Q: What does DFT (r2SCAN) give for Nb2Ge in I4/mcm?
A: The volume is 17.0 Å³ per atom.

Q: What does DFT (r2SCAN) give for Re2MnOsIr4 in Pmma?
A: The largest atomic moment is 3.50 μB, the magnetisation is 0.00 T, the size of the spin polarisation at Fermi level is 0.00 % and the lead of parallel spins over the best other order is -285 meV per magnetic atom.

Task: estimate the DFT (r2SCAN) result for the (11-20) surface of La31IrO48 in R-3.
Answer: surface energy 0.91 J/m²

Task: estimate the r2SCAN+rVV10 result for the K2TaNbTe4 (0001) surface in P-6m2 (remark: may be polar).
Answer: surface energy 0.58 J/m²

Task: estimate the r2SCAN+rVV10 result for the arsenic(II) sulfide (110) surface in C2/c.
Answer: surface energy 0.16 J/m²

Q: What does DFT (r2SCAN) give for LiLaLuBiO6 in P21?
A: The density is 7.86 g/cm³, the energy above competing phases is 48 meV/atom and the cohesive energy is 5.47 eV/atom.

Q: What does r2SCAN+rVV10 give for the In3W4Se11 (0001) surface in P3 (remark: may be polar)?
A: The surface energy is 0.15 J/m².

Task: estimate the DFT (r2SCAN) result for the (021) surface of Ti3CuAu2 in Pmma.
Answer: work function 3.81 eV